First-principles data

a-InGaZnO4 (low density, 4.75 g/cc), O atom (bonded to 2 Ga and 1 Zn; 3.44 Å from the defect) at interstitial H (charge -1; as a hydroxyl; nearest metals Ga at 2.6 Å, In at 2.9 Å, In at 3.0 Å, Ga at 3.8 Å and Zn at 3.8 Å) by HSE06 on r2SCAN geometries (remark: such values missed their lab check; a learned potential made the glass; metals trap two of the electrons, and in HSE06 such forms are almost never as stable as charge +1) => C_Q (e²qQ/h) of ¹⁷O 5.60 MHz